* MgO, complex formed by titanium substituting for magnesium and nitrogen substituting for oxygen, charge state +2, total spin 1/2, approximate point group C2v: r2SCAN on HSE06 geometries total net spin on magnesium atoms 0.04 electrons, total net spin on nitrogen atoms 0.71 electrons, total net spin on oxygen atoms 0.27 electrons, total net spin on titanium atoms -0.02 electrons